| Formula | Space group | System | Method | Remark | Calculated band gap [eV] |
|---|---|---|---|---|---|
| tetragonal BiPt2Y2 (100) | P4/mbm | 3.9 Å film | AM05 | - | 0.00 |
| In3VO4 | Imm2 | - | GGA-PBEsol | - | 0.98 |
| PrAgPb | P63mc | - | HSE | not the ground state | 0.00 |
| tetragonal In3Sc2Ca (110) | P4/mmm | 10.1 Å film | HSE | - | 0.00 |
| orthorhombic Ni4Hf3Ge2Si2 | Immm | - | r²SCAN+rVV10 | - | 0.00 |
| rhombohedral Th2S2SeH2 | R-3m | ultrathin sheet, 2 layers | optB86b-vdW | - | 2.61 |
| Zn2Ni6Ge | - | (10-10)-oriented film, about 12 Å thick (on the ordered crystal's own axes), with Pt for the outermost Ni | HISS | - | 0.00 |
| CuO2 | R-3m | sheet, 2 layers | DFT-LDA | - | 0.00 |
| orthorhombic In2IrBa (110) | Cmcm | 4.1 Å film | HSE | - | 0.00 |
| NiAlGe | F-43m | (110) surface, 9.9 Å film | DFT-LDA | - | 0.00 |
| tetragonal ordered Ba0.5Sr0.5MgCoGa2 | P4/mmm | - | r²SCAN+rVV10 | - | 0.00 |
| cubic LuPo (110) | Fm-3m | 6.5 Å film | HSE | - | 0.00 |